First-principles data

Compound, Space group, Method, Result
silver manganese zirconium sulfide (AgMnZrS4), Imma, r²SCAN shifted to the HSE06 gap, refractive index at 589 nm (along a) 3.22; refractive index at 589 nm (along b) 3.54; refractive index at 589 nm (along c) 2.64
C17H16ClNO2, P-1, r²SCAN+rVV10, field gradient Vzz (N) -7.18 ×10²¹ V/m²; field gradient's asymmetry (N) 0.50; quadrupole coupling size (N) 3.55 MHz; highest NQR line (N) 3.11 MHz; field gradient Vzz (Cl) 34.9 ×10²¹ V/m²; field gradient's asymmetry (Cl) 0.12